DFT results

Within PBEsol+SOC, BaSrTiRuO6 [F-43m] (remark: doubtful: it includes the strain energy of another functional's geometry) is found to have a mixing energy relative to Sr2TiRuO6 and Ba2TiRuO6 in the Fm-3m structure of 4.892 meV/atom.